Calculated properties

crystal & symmetry & case & theory & remark & result \\
\hline
cubic AlAs$_4$In$_3$ & P$\bar{4}$3m, cubic & Au atom occupying an In lattice site (AuIn), ordered phase of the alloy & r²SCAN+rVV10 & the spin is unsure & unpaired-spin count for q = 0 0.0; unpaired-spin count for q = -1 1; unpaired-spin count for q = -2 0.0; Au site-projected magnetic moment inside the PAW augmentation sphere, defect charge -1 0.17 μB \\
quartz-type germanium dioxide & - & P atom occupying an O lattice site (PO) & r2SCAN & - & unpaired-spin count for q = +7 0.0 \\
cubic Al$_3$GaP$_4$ & P$\bar{4}$3m, cubic & Sn atom occupying a P lattice site (SnP), ordered phase of the alloy & r2SCAN & the spin is unsure & unpaired-spin count for q = +1 2; unpaired-spin count for q = 0 1; unpaired-spin count for q = -1 0.0; Sn site-projected magnetic moment inside the PAW augmentation sphere, defect charge +1 0.48 μB \\
MgZn7Se8 & F-43m & Cu on Mg's site, an ordered alloy & r2SCAN & - & unpaired-spin count for q = 0 1; unpaired-spin count for q = -1 0.0 \\